First-principles data

- Cr-doped (10-12)[1-210] symmetric tilt GB in hcp Ru, X_Ru substitutional at the GB, distance to GB plane 2.9 Å, one X atom per 0.69 nm²: DFT-r2SCAN (remark: this method missed its lab check) ΔE_seg (bulk Ru substitutional reference, negative = exothermic segregation) -0.09 eV